Computed values

[HSE06 on r2SCAN+rVV10 geometries] O vacancy at the 180° domain boundary on the (010) plane in polar Pca2₁ HfO2, opposite tetragonal distortion in the two domains, polar layers in registry, Pbca at the wall, q = +2, defect at (0.25, 0.25, 0.25) in the paraelectric parent cell, 4-fold O site, areal defect density 1/(53 Å²) (remark: not checked against measurements; a lower form on the path isn't counted; uncorrected for its images' field, which can attract the wall): E_bind (defect–wall, positive when attractive) = -0.002 eV